Task: estimate the PBE result for SrHfSb₂Te₂ [P4mm].
Answer: formation energy -0.73 eV/atom

Task: estimate the r2SCAN result for Mn₂SeTe [P6̄m2].
Answer: formation energy -0.74 eV/atom

Q: What does r2SCAN give for MnFePt [I4mm] (remark: doubtful: it includes the strain energy of another functional's geometry)?
A: The formation energy is -0.20 eV/atom.

Task: estimate the PET-OMat-S (machine-learned potential) result for Hf3Sn3N8 [R3].
Answer: formation energy -0.62 eV/atom

Q: What does r2SCAN+D3(BJ) give for rock-salt ZnTe [Fm-3m] (remark: doubtful: it includes the strain energy of another functional's geometry)?
A: The formation energy is -0.23 eV/atom.
In the lab, ZnTe (zincblende, F-43m) shows a formation enthalpy of -0.6177 eV/atom (298 K).

Q: What does PBE give for HfSiO4 [I-4m2] (remark: doubtful: it includes the strain energy of another functional's geometry)?
A: The formation energy is -2.89 eV/atom.
When HfSiO4 (hafnon (zircon structure), I41/amd) is measured, the formation enthalpy is -2050.6 kJ/mol (298 K, drop solution calorimetry).

Task: estimate the WC result for Si₂GeO₆ [C2] (remark: doubtful: it includes the strain energy of another functional's geometry).
Answer: formation energy -2.37 eV/atom

Task: estimate the PBE+U result for Tl3VF8 [Cmcm].
Answer: formation energy -2.49 eV/atom

Q: What does PBE give for PdPt₂Ni₂ [Imm2] (remark: doubtful: it includes the strain energy of another functional's geometry)?
A: The formation energy is 0.01 eV/atom.

Q: What does MACE-MPA-0 (machine-learned potential) give for Al₄TeSeS₂ [Fmm2] (remark: doubtful: it relaxed to a cell whose proportions differ from the given one's by over 8%)?
A: The formation energy is -0.44 eV/atom.

Task: estimate the PBEsol result for Cu₂In₃Sn [Amm2].
Answer: formation energy 0.06 eV/atom

Task: estimate the PBE result for La₁₁Co₄Tl₄In₅ [Cmmm].
Answer: formation energy -0.38 eV/atom

Task: estimate the PBE result for La₂RuAlO₆ [Fm3̄m] (remark: doubtful: it includes the strain energy of another functional's geometry).
Answer: formation energy -2.70 eV/atom

Q: What does PBE+D3(BJ) give for LiInS₂ (lithium indium disulfide) [P3m1]?
A: The formation energy is -0.96 eV/atom.

Task: estimate the PBE result for IrCoSi₄ [R3̄m].
Answer: formation energy -0.46 eV/atom

Task: estimate the PBE result for TlGaSeTe [Amm2].
Answer: formation energy -0.46 eV/atom

Q: What does WC give for MgCdSn2O6 [R3] (remark: doubtful: it includes the strain energy of another functional's geometry)?
A: The formation energy is -1.83 eV/atom.

Q: What does r2SCAN give for Rb2Ba3Sr3 [R3m] (remark: doubtful: it includes the strain energy of another functional's geometry)?
A: The formation energy is 0.14 eV/atom.

Task: estimate the PBE+U result for RuFeO₂F₂ [C2/c].
Answer: formation energy -1.76 eV/atom

Q: What does PBE+U give for NaAgMnO2 [Cccm]?
A: The formation energy is -1.22 eV/atom.

Q: What does LDA give for K5AuPSb [P63mc]?
A: The formation energy is -0.45 eV/atom.

Task: estimate the PBE result for HfCoSi₂ [Immm].
Answer: formation energy -0.72 eV/atom

Task: estimate the r2SCAN+rVV10 result for Ru₄CSi₃ [R3].
Answer: formation energy -0.23 eV/atom

Task: estimate the SevenNet-l3i5 (machine-learned potential) result for CuAu₂AgSn₄ [P2/m].
Answer: formation energy -0.10 eV/atom